Sn₅Mg₃O₈ (Cmm2), isolated sheet, 2 monolayers; HSE06+D3; calculated lowest direct bandgap: 1.946 eV
Ga₄CuAg (P4/mmm), (101) facet, thickness t = 13.7 Å; r²SCAN+rVV10 (remark: doubtful: it includes the strain energy of another functional's geometry); γ_surf: 1.03 J/m2
Zn₂MgO₃ (P2₁/m), Li substituting for Zn (Li_{Zn}) (site 2 of 2), 1 out of 8; r2SCAN meta-GGA; ΔE_sub: 0.20 eV
Mo₄TaCN₄ (P3m1), neutral Mo vacancy defect (v_{Mo}) (site 4 of 4), 40-atom supercell, elemental reference states; HSE06 hybrid DFT (remark: doubtful: it includes the strain energy of another functional's geometry); ΔE_f: 3.44 eV
Ag₂Au₄Pd₅ (P-1); HSEsol (remark: doubtful); electronic density of states near the Fermi level (within about 0.4 eV): 0.289 states/eV per atom
AlIn₅P₄As₂ (Pm), Ge substituting for P (Ge_{P}) (site 3 of 4), 1 out of 16; SG4 (remark: doubtful: it includes the strain energy of another functional's geometry); ΔE_sub: 1.36 eV
ordered Ge₀.₇₅Si₀.₂₅C (Cm), (010) facet, thickness t = 6.5 Å; DFT-LDA; work function: 4.90 eV
HgCd₂Se₂Te (Cm), (010) facet, thickness t = 11.0 Å; HISS; calculated lowest direct bandgap: 1.978 eV
SnCu₂Cl₆ (R-3), isolated sheet, 2 monolayers; r²SCAN+rVV10; CBM effective mass: 0.45 m₀
Sn2NiF6 (P-3), (10-10) surface, 20.3 Å film; r2SCAN meta-GGA; E_vac − E_VBM: 6.36 eV
ZnCd₄S₄Te (Imm2), (100) facet, thickness t = 8.3 Å; HSE06 hybrid DFT; calculated band gap: 1.76 eV
Ge₂SnF₈, neutral F vacancy defect (v_{F}) (site 1 of 3) in a sheet, cell size N_atoms = 33; r2SCAN meta-GGA (remark: doubtful); E_vac − E_VBM: 6.18 eV